Q: What does MS0 give for Zr4Fe2Pt2SbAs3 [C2] (remark: doubtful: it includes the strain energy of another functional's geometry)?
A: The formation energy is -0.89 eV/atom.

Task: estimate the PET-MAD-S 1.6 (machine-learned potential) result for ZrTaAlC [P63mc].
Answer: formation energy -0.69 eV/atom

Q: What does BEEF-vdW give for Ni2LaSbN [Cmcm]?
A: The formation energy is -0.64 eV/atom.

Task: estimate the PBEsol result for Al2In5P5Sb2 [R3m].
Answer: formation energy -0.17 eV/atom

Task: estimate the PBEsol result for BiTi [P2_13].
Answer: formation energy -0.22 eV/atom

When Cu3Si (phase not stated) is measured, the formation enthalpy is -13.6 kJ/mol.
Task: estimate the PBEsol+D3(BJ)-ATM result for Cu3Si [P6_3/mmc].
Answer: formation energy -0.14 eV/atom

Task: estimate the PBEsol result for SnRuMg2 [P6_3/mmc].
Answer: formation energy -0.17 eV/atom

Task: estimate the LDA result for AgCaO2 [C2/m] (remark: doubtful: it includes the strain energy of another functional's geometry).
Answer: formation energy -1.84 eV/atom